DFT results

Q: What does r2SCAN+rVV10 give for SiH2(NHtBu)2 adsorbed on bare Pt(111) (coverage 0.60 per nm², reacted: split into SiC8H20N2 (on Pt) and 2 × H (on Pt), 2 Si-H bonds opened) (remark: this method missed its lab check; other products may be lower)?
A: The reactive chemisorption energy, gas-phase reference (negative = exothermic) is -4.85 eV.

Task: estimate the HSE06-D3//r2SCAN+rVV10 result for AlMe2(OiPr) adsorbed on bare β-Ga2O3(010) (coverage 0.73 per nm², reacted: split into AlC4H10O (on Ga and O) and CH3 (on Ga), 1 Al-C bond opened) (remark: not checked against measurements; counts from the monomer, though the vapour can be largely dimers; the surface is metastable, as it has a lower form; other products may be lower).
Answer: reactive chemisorption energy, gas-phase reference (negative = exothermic) -6.56 eV